Calculated properties

* Cd2SnGeP4 in I-4, no. 82: DFT (r2SCAN) volume 24.0 Å³ per atom
* Zn4SSe3 in P3m1, no. 156: DFT (r2SCAN) density 5.018 g/cm³, mean distance to the nearest neighbour 2.406 Å, lattice constant a 3.951 Å, lattice constant c 12.98 Å, mean distance from the Zn site to its 4 nearest neighbours 2.425 Å
* MgHg2ZnTe4 in P-4m2, no. 115: DFT-PBEsol elastic constant C13 35.89 GPa, elastic constant C33 54.06 GPa, elastic constant C44 19.87 GPa, Poisson's ratio (Hill average) 0.342, longitudinal speed of sound in a polycrystal 3.118 km/s, transverse speed of sound in a polycrystal 1.529 km/s
* NiCu2Pt in P4/mmm: hybrid DFT (HSE06) density of states within about 0.2 eV of the Fermi level 0.468 states/eV per atom, mean Fermi velocity 6.055 10⁵ m/s